| Crystal | System | Functional | Remark | Average bulk-referenced IP of the two surfaces [eV] |
|---|---|---|---|---|
| a free-standing (101) film of 5 cation layers cut from tetragonal (P42/nmc) ZrO2 | indexed on a 3.6 × 3.6 × 5.2 Å cell, with 2 × (O replaced by NH) on each face per 45 Å² cell | r²SCAN+rVV10 | the same calculation in HSE06 missed its lab check; sensitive to the arrangement of H; the k-mesh can miss a band edge | 6.68 |